First-principles data

## monoclinic ZrO2 (P21/c), N on O's site next to Y on Zr's site, charge +1, spin 1/2, on the O site with 3 Zr at a mean 2.09 Å, about C1 symmetry, nucleus: Zr with 7 O at 2.07 to 2.32 Å, 3.19 Å from the atom with the most spin
hybrid DFT (HSE06) results
remark: the isotropic part is numerically unsure by about 3 MHz; the isotropic part lacks core polarization
⁹¹Zr Fermi contact term A$_{iso}$: -13.0 MHz